Computed values

## ordered HgTe₀.₅S₀.₅ [R3̄m, rhombohedral], at the lattice parameters of Pb₂TeS
HSE06 results
calculated E_g: 0.0 eV

## Ni₂InGe [Fm3̄m, cubic]
PBE results
calculated E_g: 0.0 eV

## HfSnS4 [P-3m1], +1% uniaxial strain along [11-20]
RPBE results
calculated E_g: 1.0 eV

## In₃Ga₄AlSb₈ [Pm, monoclinic]
PBE+D3 results
calculated E_g: 0.0 eV